Simulation summary

1. A15 Cr3Si, -2.4% (111) biaxial strain: GGA-PBEsol electronic density of states near the Fermi level (within about 0.2 eV) 0.687 states/eV per atom
2. Co4GeSi3 (space group No. 146), +1% (0001) biaxial strain: GGA-PBEsol ε_zz (z normal to the (0001) plane) -0.751 %
3. TaNbO5 (space group Pmn21), -3% biaxial strain in the (001) plane: LDA (remark: doubtful) energy relative to the unstrained structure 29.35 meV atom⁻¹
4. KCdSb (space group No. 129): r²SCAN (remark: without LO-TO splitting) maximum zone-center phonon frequency (no LO-TO splitting) 145 cm⁻¹